First-principles data

1. tetragonal Au2Ag (No. 139): optB86b-vdW DOS within ~0.2 eV of EF 0.308 states/eV per atom, mean Fermi velocity ⟨vF⟩ 10.86 10⁵ m/s
2. monoclinic Y2Nb2C3 (No. 12), (001)-oriented surface, 10.9 Å slab: HSE06 DOS within ~0.2 eV of EF 0.259 states/eV per atom
3. La3Ag2Zn (P4/mmm), (110) surface, 7.9 Å film: r2SCAN DOS within ~0.2 eV of EF 0.990 states/eV per atom
4. monoclinic Mg2PdAu8 (No. 12), (001)-oriented surface, 6.2 Å slab: HSE06 DOS within ~0.2 eV of EF 0.296 states/eV per atom
5. monoclinic Ag5Al3 (No. 12), (100)-oriented surface, 4.6 Å slab: PBEsol DOS within ~0.2 eV of EF 0.365 states/eV per atom
6. tetragonal Fe5Co4Ni (No. 83), (101)-oriented surface, 10.3 Å slab: r²SCAN+rVV10 DOS within ~0.2 eV of EF 0.548 states/eV per atom, spin polarisation near the Fermi level -54.63 %, maximum local spin moment 3.237 Bohr magnetons
7. monoclinic Ti4Ta4W3 (No. 12), (110)-oriented surface, 8.9 Å slab: r²SCAN+SOC DOS within ~0.2 eV of EF 1.181 states/eV per atom
8. tetragonal CaNi2Ga2 (No. 139), (100)-oriented surface, 8.1 Å slab: PBEsol DOS within ~0.2 eV of EF 0.574 states/eV per atom